Simulation summary

r2SCAN meta-GGA predicts that Zr2Fe5GaB2 [No. 127] has a maximum integrated spin magnetization within an atomic sphere of 2.25 μ_B and an energy of the lowest competing magnetic order relative to the lowest altermagnetic order of -4.7 meV per magnetic atom. r2SCAN meta-GGA predicts that half-Heusler VFeSb has a volume of 16.7 Å^3/atom. r2SCAN meta-GGA gives BaPd4Ag2 [I4/mmm] a L* (CIELAB colour) of 72, a CIE 1976 a* coordinate of 4, a b* value of 0.00 and a chroma C* of 4. r2SCAN meta-GGA gives YZr2RhPt2Zn3 [No. 38] a ⟨ε2^inter⟩ (800–2500 nm) of 38. r2SCAN+rVV10 gives Ag5Br8 [No. 12] a maximum integrated spin magnetization within an atomic sphere of 0.22 μ_B. HSE06 hybrid DFT gives Ra2CrF6 [No. 64] a computed Eg of 3.74 eV. r2SCAN meta-GGA gives Sc2ZrS3 [P63/mmc] an elastic shear modulus of 65.0 GPa, an elastic modulus of 164 GPa, a Poisson's ratio ν of 0.26, a ρ of 4.33 g/cc, a hydrostatic bulk modulus of 116 GPa and a universal anisotropy factor AU of 0.26. r2SCAN meta-GGA predicts that Ta2GaAl [Cmcm] has a real part of the dielectric function at 633 nm of 4.1 and an imaginary part of the dielectric constant at a wavelength of 633 nm of 24. r2SCAN meta-GGA predicts that SrPdAuAl2 [No. 129] has an electronic DOS at the Fermi energy of 0.41 per eV per atom. r2SCAN+rVV10 gives La6Ge2PSe3 [No. 12] an electronic DOS at the Fermi energy of 0.22 per eV per atom. r2SCAN meta-GGA predicts that AgV2S4 [No. 12] has an elastic shear modulus of 19.1 GPa, an elastic modulus of 52.2 GPa, a Poisson's ratio ν of 0.37, a ρ of 4.40 g/cc, a hydrostatic bulk modulus of 62.9 GPa and a universal anisotropy factor AU of 11. r2SCAN meta-GGA predicts that Pu2H4Se [No. 166] has an E(VB) − E(VB−1) in the spin channel of the valence-band maximum of 0.19 eV.